{"formula": "lanthanum rhodium silicide (La2RhSi3)", "sg": "P6/mmm, no. 191", "xc": "DFT-r2SCAN", "computed band gap [eV]": 0.00}